Simulation summary

crystal & space group & functional & T$_c$ using a Morel–Anderson pseudopotential μ* of 0.10 [K] & T$_c$ using a Morel–Anderson pseudopotential μ* of 0.16 [K] \\
\hline
ThPd$_2$Ge$_2$ & I4/mmm & PBEsol with spin–orbit coupling & 1.2 & 0.34 \\
YAu$_2$ & I4/mmm & r2SCAN & 0.00 & 0.00 \\
Ta4NiP & P4/mcc & r2SCAN & 2.1 & 0.60 \\
SrIrGe$_3$ & I4mm & PBEsol with spin–orbit coupling & 0.56 & 0.00 \\
A15 Nb$_3$Pt & Pm$\bar{3}$n & PBEsol with spin–orbit coupling & 17 & 13 \\
BaCu2Sb2 & P4/nmm & r2SCAN & 0.00 & 0.00 \\
LaCoSi$_3$ & I4mm & r2SCAN & 0.98 & 0.12 \\
TiTe$_4$ & P4/mcc & r2SCAN & 0.00 & 0.00 \\
Cu$_2$Al$_3$ & P$\bar{3}$m1 & r2SCAN & 0.00 & 0.00 \\
B1 YSe & - & r2SCAN & 7.5 & 5.0 \\
Mo3Sb7 & Im-3m & PBEsol with spin–orbit coupling & 9.3 & 5.9 \\
SrNiSi$_3$ & I4mm & r2SCAN & 1.7 & 0.33 \\
ThSi & Pnma & r2SCAN & 1.4 & 0.37 \\
YB & R$\bar{3}$m & r2SCAN & 5.9 & 2.8 \\
YCu$_4$Al & Cmmm & r2SCAN & 0.21 & 0.00 \\
YbMgGa$_4$ & P$\bar{6}$m2 & r2SCAN & 0.00 & 0.00 \\
Zr$_6$Pd$_7$Al$_{16}$ & Fm$\bar{3}$m & r2SCAN & 0.15 & 0.00 \\
La$_3$NiPt$_2$In$_3$ & P$\bar{6}$2m & PBEsol with spin–orbit coupling & 2.7 & 1.1 \\
ScZr3O & Pm-3m & r2SCAN & 8.9 & 5.2 \\
Mg$_4$AuIn$_2$ & I4/mmm & PBEsol with spin–orbit coupling & 0.20 & 0.00 \\
BaMg$_2$GaSi & I4mm & r2SCAN & 0.00 & 0.00 \\
TiPd$_5$Ge & P4/mmm & r2SCAN & 0.00 & 0.00 \\
ZrTi7N8 & Fm-3m & r2SCAN & 17 & 10 \\
Y5RuCu4 & P4/mmm & r2SCAN & 0.55 & 0.00 \\
Ti5Ge3 & P63/mcm & r2SCAN & 0.00 & 0.00 \\
ScPt$_5$Si & P4/mmm & r2SCAN & 0.00 & 0.00 \\
V$_3$GaC & Cmcm & r2SCAN & 3.1 & 0.97 \\
Pd$_4$S & P$\bar{4}$2$_1$c & r2SCAN & 0.30 & 0.00 \\
Zr$_2$Sb & I4/mmm & r2SCAN & 0.68 & 0.11 \\
CaNiIn$_2$ & Cmcm & r2SCAN & 0.00 & 0.00 \\
L21 Ni$_2$TiGa & - & r2SCAN & 6.1 & 3.6 \\
SrAu3In3 & Pmmn & PBEsol with spin–orbit coupling & 0.37 & 0.00 \\